reaction of RuOF$_{4}$ with SiHCl$_{3}$ to form RuO(SiCl$_{3}$)F$_{3}$ and HF in the gas phase by r2SCAN-D4//ωB97X-D3(BJ) (remark: not checked against measurements) → activation enthalpy at 298 K (from separated reactants, singlet path) 115.0 kJ/mol